Simulation summary

Task: estimate the CAM-B3LYP result for Ga8P4As3Sb in P3m1.
Answer: calculated smallest direct gap 3.172 eV

Task: estimate the TM result for Sn3Zr2SSe9 in P3m1 (remark: doubtful: it includes the strain energy of another functional's geometry).
Answer: formation energy -0.8 eV/atom

Q: What does TM give for kyanite (Al2SiO5) (+1.5% [010] uniaxial strain)?
A: The calculated band gap is 5.8 eV.
When unstrained Al2SiO5 (kyanite, P-1) is measured, the band gap is 9.4 eV (300 K, normal-incidence specular reflectance).

Q: What does DFT (PBEsol) give for PdCu2Si in I-4m2 (remark: doubtful)?
A: The mean Fermi velocity is 6.936 10⁵ m/s.

Q: What does LAK give for ScZrP2 in R-3m?
A: The density of states within about 0.2 eV of the Fermi level is 0.366 states/eV per atom and the mean Fermi velocity is 6.526 10⁵ m/s.

Q: What does TASK give for CoPd5 in R32 (remark: doubtful: the run may have ended in a false, metastable or unconverged electronic or spin state)?
A: The net magnetic moment is 0.6 μB/atom.

Task: estimate the WC result for HfMn3Ga8 in P3m1.
Answer: density of states within about 0.4 eV of the Fermi level 0.472 states/eV per atom, spin polarisation near the Fermi level -10.59 % and largest spin moment on one atom 3.666 μB

Task: estimate the MACE-MPA-0 (machine-learned potential) result for W3ReMn8 in P3m1.
Answer: formation energy -0.2 eV/atom

Q: What does HSE06+D3 give for CSe2 in P42/mnm?
A: The calculated smallest direct gap is 3.254 eV, the elastic constant C11 is 2.76 GPa, the elastic constant C12 is 2.77 GPa, the elastic constant C13 is 2.48 GPa, the elastic constant C33 is 3.89 GPa and the elastic constant C44 is 0.92 GPa.

Task: estimate the DFT (PBEsol) result for TaZnGa2 in P4/mmm.
Answer: volume 15 Å³/atom

Q: What does DFT (PBEsol) give for InGa2Al3As6 in P3m1 (+0.8% [11-20] uniaxial strain)?
A: The hole mass (harmonic mean over directions) is 0.192 m_e, the energy relative to the unstrained cell is 0.451 meV/atom and the uniaxial stress, positive in tension is 0.783 GPa.

Task: estimate the HSE06+D3 result for COTe in R3m.
Answer: calculated smallest direct gap 4.150 eV, hole mass (harmonic mean over directions) 1.735 m_e, shear modulus (Hill average) 2.62 GPa, Young's modulus (Hill average) 6.44 GPa, elastic constant C11 5.85 GPa and elastic constant C12 1.83 GPa

Q: What does DFT (PBEsol) give for Co2Sb3 in R-3c?
A: The volume is 19 Å³/atom.

Q: What does MACE-MPA-0 (machine-learned potential) give for SrYMg4Pt2 in Amm2 (-1% [100] uniaxial strain)?
A: The volume is 23 Å³/atom.

Task: estimate the HLE17 result for AlB3P3As in Cm.
Answer: mean electron effective mass 0.38 m_e

Q: What does r2SCAN meta-GGA give for Ca4SbS2Cl in I4/mmm (cell parameters taken from Ca4AsS2Cl)?
A: The elastic constant C33 is 119.1 GPa, the elastic constant C44 is 25.48 GPa, the Poisson's ratio (Hill average) is 0.250, the longitudinal speed of sound in a polycrystal is 5.828 km/s, the transverse speed of sound in a polycrystal is 3.364 km/s and the elastic Debye temperature is 383.1 K.